Simulation summary

Within r2SCAN ΔSCF on r2SCAN+rVV10 geometries, a Cl atom (bonded to Si; one of 5 alike) of intact adsorbed Si2Cl6 on clean NiSi(010) slab (Miller indices referred to the Pnma cell with b shortest) (adsorption density 0.89 nm⁻²) (remark: not checked against measurements; the thin slab distorts; the surface is metastable, as it has a lower form; at best metastable, as a reacted form is lower) is found to have a Cl 2p3/2 BE shift, initial-state part (adsorbate-free surface WF added, reference: Cl bonded to Si in gas-phase Si2Cl6) of 0.56 eV.
A Cl atom (in Cl2HMoO2; bonded to Mo; one of 2 alike) of reacted MoO2Cl2 (turned into Cl2HMoO2 (with H from the slab, on Si)) on Si(110):H with a single H on every topmost Si atom (adsorption density 0.80 nm⁻²) was studied in r2SCAN ΔSCF on r2SCAN+rVV10 geometries (remark: not checked against measurements; other products may be lower), where its initial-state contribution to the Cl 2p3/2 core-level shift relative to Cl bonded to Mo in gas-phase MoO2Cl2 equals -1.25 eV.